DFT results

[HSE06 on r2SCAN+rVV10 geometries] HfO2:La (Pca2₁, 6.25% cation-site substitution, 1.56% of O sites vacant for charge balance), epitaxial constraint: polar phase (001), biaxial strain -1%, orientation of lowest energy for this phase, 1 SQS, Hf30La2O63 (remark: not checked against measurements): theoretical band-gap energy (counting any defect levels) = 5.08 eV
[r2SCAN+rVV10] planar-constrained layered-hexagonal GaN:As (As on 4.17% of anion sites), Ga48N46As2 supercell, zero stress (remark: the same calculation in HSE06 missed its lab check): theoretical band-gap energy (counting any defect levels) = 1.58 eV
[rev-vdW-DF2] ZrSSe-GaSe heterobilayer in AbbA CbA stacking with ZrSSe uppermost, its Se atoms at the interface, Zr in the middle and S outermost, stacking order: bottom → top, anions: uppercase, in-plane lattices: strained to match (remark: not checked against measurements): theoretical band-gap energy = 0.58 eV
[HSE06 on r2SCAN+rVV10 geometries] Ca/W co-doped tetragonal ZrO2 (P42/nmc) with 3.12% Ca and 3.12% W on the cation sites, zero stress, one Zr30CaWO64 special quasirandom structure (SQS) (remark: not checked against measurements): theoretical band-gap energy (counting any defect levels) = 4.33 eV
[HSE06 on r2SCAN+rVV10 geometries] two-layer PtSSe on PtSe2 heterostructure in the AbC AcB stacking, with S-Pt-Se sequence from the bottom in the top layer, stacking order: bottom → top, anions: uppercase, in-plane lattices: strained to match (remark: not checked against measurements): theoretical band-gap energy = 1.19 eV
[HSE06 on r2SCAN+rVV10 geometries] perovskite BaTiO3 with 3 Nd for Ba and 3 Al for Ti in 8 formula units, one quasi-random cell, stress-free, space group P1 (remark: not checked against measurements; 4f levels left out): theoretical band-gap energy = 3.29 eV
[r2SCAN+rVV10] Pca2₁ HfO2:N (3.12% anion-site substitution, 1.56% of O sites vacant for charge compensation), film orientation: (111), biaxial strain: -2%, cell: Hf32O61N2 (remark: not checked against measurements): theoretical band-gap energy (counting any defect levels) = 3.86 eV
[HSE06 on r2SCAN+rVV10 geometries] Hf0.5Zr0.5O2:Sr (Pca2₁, 3.12% cation-site substitution, 1.56% of O sites vacant for charge balance), epitaxial constraint: polar phase (111), biaxial strain +1%, orientation of lowest energy for this phase, 1 SQS, Zr16Hf15SrO63 (remark: not checked against measurements): theoretical band-gap energy (counting any defect levels) = 5.15 eV
[HSE06 on r2SCAN+rVV10 geometries] Li-Ta co-doped wurtzite AlN with 4.17% Li and 4.17% Ta on the cation sites, σ = 0, Al44Li2Ta2N48 SQS (one configuration), lowest path found for P reversal of 48 f.u., no constraint on the path: theoretical band-gap energy (at the transition state) = 3.55 eV
[r2SCAN+rVV10] RP-phase Sr4Ti3O10 with 2 Hf_Ti per 2 f.u., most stable of the configurations tested, unstressed P21/c structure (remark: not checked against measurements; the Ruddlesden-Popper cell can't hold tilts that may lower it; its symmetry isn't settled): theoretical band-gap energy = 2.31 eV
[HSE06 on r2SCAN+rVV10 geometries] layer-ordered wurtzite AlN with dopants filling adjoining basal planes in succession (Mg on 12.5% and Hf on 12.5% of all cation sites), Al36Mg6Hf6N48 supercell, zero stress (remark: this method missed its lab check): theoretical band-gap energy (counting any defect levels) = 3.37 eV
[rev-vdW-DF2 with spin-orbit coupling] bilayer of boron phosphide on MoSSe (Se-Mo-S from the bottom) in AbA Cb stacking, stacking order: bottom → top, anions: uppercase, in-plane lattices: strained to match (remark: not checked against measurements): theoretical band-gap energy = 0.96 eV
[DFT-PBEsol] layered hexagonal GaN co-doped with 25 cat% Mg and 25 cat% Sn, held flat, zero stress, one Ga24Mg12Sn12N48 special quasirandom structure (SQS) (remark: the same calculation in HSE06 missed its lab check): theoretical band-gap energy (counting any defect levels) = 0.26 eV
[DFT-PBEsol] P21/c monoclinic phase of HfO2 with Sc dopants on 6.25% of cation sites and V co-dopants on 6.25%, zero stress, one Hf28Sc2V2O64 special quasirandom structure (SQS) (remark: not checked against measurements): theoretical band-gap energy (counting any defect levels) = 1.67 eV
[HSE06 on r2SCAN+rVV10 geometries] 2L In2S3 (α-In2Se3 type, fourfold sides inward, AcBbA BcCaB), +2% in-plane biaxial strain, sites labeled bottom to top, uppercase for anions and lowercase for cations (remark: not checked against measurements; a layer's own planes slip at some shifts, so it may keep its form only by symmetry): theoretical band-gap energy = 1.74 eV
[HSE06 on r2SCAN+rVV10 geometries] P42/nmc-phase Hf0.75Zr0.25O2 whose cation sites are 6.25% Al and whose O sites are 1.56% vacant, the vacancies compensating the dopant, zero stress, one Hf23Zr7Al2O63 special quasirandom structure (SQS) (remark: not checked against measurements; the tetragonal cell is distorted, and is tetragonal only on average): theoretical band-gap energy (counting any defect levels) = 5.79 eV